At the r2SCAN on HSE06 geometries level, Cl replacing N in AlN (aluminum nitride) (charge -1, spin 1/2, about Cs symmetry, nucleus: Al with 4 N at 1.87 to 1.90 Å, 5.22 Å from the atom with the most spin, mean of 2 alike) shows a N↑ − N↓ in the atom's Voronoi cell of 0.003 electrons. According to r2SCAN+rVV10, polar Pca2₁ HfO2 containing Co on 3.12% of cation sites together with compensating O-site vacancies on 1.56% of O sites (stress-free, one quasi-random Hf31CoO63 cell) (remark: not checked against measurements) has a calculated E_gap (counting any defect levels) of 2.1 eV. According to ωB97M-V//ωB97X-D3(BJ), the gas-phase dissociative electron attachment e⁻ + SiEt(NMe2) → Si(NMe2)⁻ + C2H5 (remark: not checked against measurements; a ground state's spin is unsure) has a thermodynamic threshold energy at 0 K of 2.88 eV. According to HISS + transition-state theory with r2SCAN prefactors, hydrogen interstitial defect in amorphous In-Ga-Zn oxide of metal composition In:Ga:Zn = 3:2:1 (174-atom sample no. 5) (remark: a learned potential made the glass; the activation energy is too high, to judge by measurements) has a log10 of the defect diffusion coefficient in cm²/s for charge state +1 at 100 °C of -16.0, a log10 of the defect diffusion coefficient in cm²/s for charge state +1 at 200 °C of -12.9, a log10 of the defect diffusion coefficient in cm²/s for charge state +1 at 300 °C of -10.9 and a log10 of the defect diffusion coefficient in cm²/s for charge state +1 at 400 °C of -9.5. According to optB88-vdW//rev-vdW-DF2, NH3* + F* -> NH2* + HF* on Al/Ni-terminated NiAl (110) (remark: not checked against measurements) has a reaction energy for separately adsorbed reactants and products of 1.25 eV. According to r²SCAN, a Ga atom (bonded to 4 O; 3.51 Å from the defect) at an O vacancy holding one H (charge -1; as H on metal; the missing O was bonded to 2 Ga and 1 Zn; nearest metals Zn at 1.7 Å, Ga at 1.7 Å, Ga at 2.9 Å, Ga at 3.5 Å and In at 3.8 Å) in low-density a-InGaZnO4 model with ρ = 4.75 g·cm⁻³ (remark: such values missed their lab check; a learned potential made the glass; metals trap two of the electrons, and in HSE06 such forms are almost never as stable as charge +1) has a ⁷¹Ga C_Q of 10.5 MHz and a quadrupolar asymmetry of 0.87. According to transition-state theory on ωB97M-V//r2SCAN+rVV10, the reaction O-H* + RuCpEt(CO)2 → O-Ru(C5H5)(CO)2* + C2H6 (RuCpEt(CO)2 = dicarbonyl(cyclopentadienyl)(ethyl)ruthenium) on amorphous SiO2 with 4.1 OH per nm² (1.45 nm² cell, gas at 10 Pa) (remark: r2SCAN+rVV10 missed its lab check on sticking probabilities; an approximate top, which may be no true saddle; one patch of a glass that a learned potential made; the slab has a lower form) has a log10 of the site-normalized net reaction rate in s⁻¹ at 150 °C, with competing channels neglected of -1.5, a log10 of the site-normalized net reaction rate in s⁻¹ at 250 °C, with competing channels neglected of -1.4, a log10 of the site-normalized net reaction rate in s⁻¹ at 350 °C, with competing channels neglected of -1.4 and a log10 of the site-normalized net reaction rate in s⁻¹ at 450 °C, with competing channels neglected of -1.3. According to r2SCAN+rVV10 + transition-state theory with a kT/h prefactor, a carbon dangling bond with three silicon back bonds near the interface between SiO2 and the polar surfaces of 4H-SiC (0.8 Å into the 4H-SiC from interface 2, the C face, (000-1), of 4H-SiC against SiO2, total charge 0, reaction: C• + H2O → C-OH + H) (remark: one path at one site in one model; the released atom ends up bonded, not free; an end point may not be fully relaxed; not checked against measurements) has a log10 k_−1 (k_−1 in s⁻¹, reverse step, ZPE-corrected) at 125 °C of 5.4 and a log10 k_−1 (k_−1 in s⁻¹, reverse step, ZPE-corrected) at 400 °C of 8.7. According to r2SCAN+rVV10, a lone Fe atom on free-standing graphene with a triangular tetravacancy (central C and its three neighbours missing) singly H-terminated at its 6 rim sites (at the transition state for passing through) has a distance from the sheet's mid-plane of 0.54 Å, a Bader charge of Fe of 0.77 e, a Hirshfeld moment on Fe of 1.81 μB, a M_tot of 2 μB, a d_min(Fe–H) of 1.52 Å and a d_min(Fe–C) of 1.83 Å. According to r2SCAN+rVV10, the reaction Si2H6 → SiH3* + SiH3* (dissociative adsorption) on bare Mo(110) surface (1.12 nm² cell) (remark: not checked against measurements) has a precursor-state adsorption energy before reaction (negative = bound) of -4.83 eV and a reaction energy from separated reactants to product of -5.11 eV. At the r²SCAN level, F_i migration in Ag (silver) (path: the lowest for long-range travel) shows a migration energy of 0.30 eV. At the PBEsol ΔSCF on r2SCAN+rVV10 geometries level, an F atom (bonded to Si of the surface) of reacted XeF2 (split into Xe (with no bond to the surface), F (on Si) and F (on Ge)) on Si0.5Ge0.5(100)(2×1) surface with one hydrogen atom bonded to each end of every dimer (coverage 0.82 per nm²) (remark: its lab check passed, but had no case like this; one random arrangement of the alloy; other products may be lower) shows a F 1s core-level binding energy (CLBE, from the surface's pre-adsorption vacuum level, aligned to one measured peak) of 690.40 eV. According to r2SCAN+rVV10//rev-vdW-DF2, CH3CO* + O* → CH2CO* + OH* on Ru(10-15) (remark: the same calculation in rev-vdW-DF2 missed its lab check) has an activation barrier with respect to the separately adsorbed reactants of 1.10 eV. According to r²SCAN, the 3C polytype of SiC (F-43m) with arsenic substituting for 3.12% of the carbon at a dopant density of 1.5×10²¹ cm⁻³ (periodic array of neutral dopants, at the undoped r2SCAN lattice, no spin-orbit coupling) (remark: the same calculation in HSE06 missed its lab check) has a calculated bandgap shift upon doping, measured between the host-like band edges of -0.157 eV. At the DD-PBE0 on HSE06 geometries level, N on O's site next to a vacancy of Al in α-Al2O3 in R-3c (charge -1, spin 1/2, about C1 symmetry, nucleus: Al with 6 O at 1.84 to 1.96 Å, 2.72 Å from the atom with the most spin) shows an e²qQ/h of ²⁷Al of 3.39 MHz and a N↑ − N↓ in the atom's Voronoi cell of 0.008 electrons. At the r²SCAN level, the Si-terminated fluorite NiSi2(111) / about 10 Å of melt-quenched TaN / Si-terminated fluorite NiSi2(111) junction (the lowest in energy of 3 small samples, listed from the bottom up, close-packed rows parallel, the two leads twinned) (remark: this method missed its lab check; a learned potential made the glass) shows a W_sep (rigid) at the weakest rigid cut of 2.64 J/m^2, a relaxed work of separation at the weakest unrelaxed cut of 2.33 J/m^2, a rigid work of separation (between the lower NiSi2 and the TaN) of 3.48 J/m² and a rigid work of separation (between the TaN and the upper NiSi2) of 3.16 J/m². According to r2SCAN+rVV10, a free-standing (001) film of 2 cation layers cut from tetragonal (P42/nmc) HfO2 (indexed on a 3.6 × 3.6 × 5.2 Å cell, with 2 H2O taken up on each face per 25 Å² cell) (remark: not checked against measurements; the film left that phase as it relaxed, and what it became depends on the search) has a cation layer 1–2 spacing (surface layer = 1, avg. of both sides) of 2.528 Å. According to ωB97M-V//ωB97X-D3(BJ), the gas-phase dissociative ionization e⁻ + SbH2(NHMe) → SbH2 + NHMe⁺ (rearranged) + 2 e⁻ (remark: not checked against measurements) has a thermodynamic threshold energy at 0 K of 8.22 eV. According to r²SCAN, hydrogen interstitial defect in amorphous In-Ga-Zn oxide of metal composition In:Ga:Zn = 5:1:3 (mean over sites, Fermi level at the conduction band minimum, against ½H2) (remark: a learned potential made the glass; not checked against measurements; some of its traps are shallow in r2SCAN, and may ionise in a larger cell) has a formation energy in charge state -1 of 1.03 eV. At the scalar-relativistic r2SCAN level, the Mg–Ca pair (neutral atoms, isolated) (lowest electronic state found) shows an E(HOMO) at a distance of 0.9 Å of -2.91 eV, an E(HOMO) at a distance of 1 Å of -2.24 eV, an E(HOMO) at a distance of 1.1 Å of -2.63 eV, an E(HOMO) at a distance of 1.2 Å of -2.78 eV, an E(HOMO) at a distance of 1.3 Å of -2.90 eV and an E(HOMO) at a distance of 1.4 Å of -3.01 eV. At the B2GP-PLYP-D3(BJ)//ωB97X-D3(BJ) level, the gas-phase dissociative electron attachment e⁻ + GeMe2(NMe2) → GeMe2⁻ + NMe2 (remark: not checked against measurements) shows a thermodynamic threshold energy at 0 K of 1.59 eV. According to r2SCAN+rVV10, one NH3 molecule in hydrogenated amorphous silicon carbide (SiC:H) with 42% H (modelled as Si40C44H60) (at one cell's bottleneck, in a ring of 9 Si and 9 C atoms, centred 1.17 Å from the nearest atom of the undisturbed glass, closest contact H to H 1.51 Å, at the transition state) (remark: the glass is a bond-switching model; a lower path may be missing) has a QTAIM charge of the molecule of 0.01 e, a maximum bond length in the molecule of 1.019 Å, a maximum host-atom displacement of 1.20 Å and an E_strain (glass) of 1.49 eV. At the rev-vdW-DF2 level, the intermediate structure of antiparallel bilayer SnS2 halfway between its AbC-AcB and AbC-BaC states (sites lettered from the bottom, anions in capitals, doped by two symmetric gates, carriers at 300 K, atoms held fixed) (remark: not checked against measurements) shows an electronic free energy relative to AbC AcB stacking with 3×10¹³ electrons per cm² of 17.22 meV per unit cell. At the ωB97M-V//ωB97X-D3(BJ) level, the gas-phase electron-impact dissociative ionization Ir(NO) + e⁻ → NO⁺ + Ir + 2e⁻ (remark: not checked against measurements; unsure, as CCSD(T) disagrees; includes a large, rough spin-orbit shift) shows a thermodynamic threshold energy at 0 K of 11.53 eV. At the r2SCAN on HSE06 geometries level, a nitrogen–silicon divacancy in β-silicon nitride (charge +1, spin 1, on the N site with 3 Si at a mean 1.73 Å, about C1 symmetry) shows a total spin-up minus spin-down population of the N atoms of 1.97 electrons and a total spin-up minus spin-down population of the Si atoms of 0.03 electrons. At the optB88-vdW//rev-vdW-DF2 level, cyclo[C(CH2)CCCHCH] adsorbed on Sc/Si-terminated ScSi(010) (axes c < a < b) (remark: the same calculation in rev-vdW-DF2 missed its lab check) shows a formation energy ΔEf with respect to gaseous CH4 and H2 of 6.08 eV. According to r2SCAN+rVV10//rev-vdW-DF2, the reaction Ir(C2H4)(Cp)* → Ir(Cp)* + C2H4* on Ir(111) (remark: this method puts whole depositions too far uphill) has a reaction energy for separately adsorbed reactants and products of -0.25 eV. According to r2SCAN on HSE06 geometries, a Sb substitutional neighboring an interstitial N atom in Si (silicon) (charge +1, spin 1/2, about Cs symmetry, nucleus: Si with 1 N at 1.77 Å and 3 Si at 2.33 to 2.44 Å, 3.04 Å from the atom with the most spin) (remark: sensitive to the k-mesh; the isotropic part lacks core polarization) has an A_iso(²⁹Si) of -54.9 MHz and an anisotropic ²⁹Si hyperfine constant b (A∥ = a + 2b) of -1.76 MHz. At the DD-PBE0 level, a hole-induced peroxide defect in amorphous Ga2O3 (self-trapped holes, net charge +2) (on atoms within a few Å of an O site at the top of the valence band, originally bonded to Ga at 1.81 Å, Ga at 1.90 Å, Ga at 1.94 Å, Fermi level at the conduction band minimum, against the perfect film) (remark: a learned potential made the glass; not checked against measurements, and a related check on crystals missed; one site in one model; includes a lasting rearrangement of the glass) shows a formation energy in charge state +2 of 6.47 eV. At the one-shot HSE06 on r2SCAN+rVV10 orbitals and geometries level, a polar o-phase (Pca21) HfO2 (001) film with 6 layers of metal ions and vacuum on both sides (polar axis c, 1×2 cell, with 2 × (OH⁻ added on the positive face and H⁺ added on the negative face), doped with 1 Ta for Hf and 1 N for O per 52 Å² cell, dopants in the outermost cation layer at the polarization's positive face) (remark: not checked against measurements; includes a lasting rearrangement of the host) shows a solution energy (taking up monoclinic TaON and giving off monoclinic HfO2) of -0.689 eV per Ta. According to ωB97M-V//ωB97X-D3(BJ), the gas-phase negative-ion formation process AuCl + e⁻ → Cl⁻ + Au (remark: not checked against measurements) has a thermodynamic threshold energy at 0 K of -0.62 eV. At the r2SCAN-D4//rev-vdW-DF2 level, solid Mg(C8H20N2)(hfac)2 (C8H20N2 has SMILES CCN(CC)CCN(C)C) (molecular crystal, space group P21/c, 4 formula units per primitive cell, an ordered model of a disordered crystal) (remark: the same calculation in rev-vdW-DF2 missed its lab check on differences between like compounds) shows an energy of sublimation in the static-lattice approximation of 112.5 kJ/mol, a latent heat of sublimation at 298 K, estimated by subtracting 2RT from the static energy of 107.6 kJ/mol and a van der Waals (D4) contribution to the static-lattice sublimation energy of 71.5 kJ/mol.